DFT results

ordered SnSe0.5Te0.5(11-20) (space group R-3m), 6.5 Å thick
functional: PBEsol
surface energy: 0.51 J/m²

CrTaO4 (chromium(III) tantalate) (space group Cmmm), (010) slab, 9.8 Å thick
functional: PBEsol
surface energy: 0.69 J/m²